* TlAsF6 (R-3), -1.5% biaxial strain in the (11-20) plane: PET-OMat-S (machine-learned potential) E_strain 0.591 meV/atom, average of the two in-plane principal stresses (tension taken as positive) -0.447 GPa
* tetragonal strontium aluminum niobate (P4/mmm, #123): HSE ΔH_f -3.1 eV atom⁻¹